DFT results

compound	system	theory	remark	quadrupole coupling C_Q of ¹¹⁵In [MHz]
a-InGaZnO$_{4}$ (cooling rate 270 K/ps)	In atom (bonded to 5 O; to 6 O without the defect; 2.54 Å from the defect) at an O vacancy holding one H (charge -1; as H on metal; the missing O was bonded to 2 In and 1 Ga; nearest metals Zn at 1.7 Å, In at 2.0 Å, In at 2.5 Å, Zn at 3.0 Å and Ga at 3.5 Å)	LAK on r²SCAN geometries	such values missed their lab check, which had only other elements; a learned potential made the glass; it may ionize in a larger cell; metals trap two of the electrons, and in HSE06 such forms are almost never as stable as charge +1	205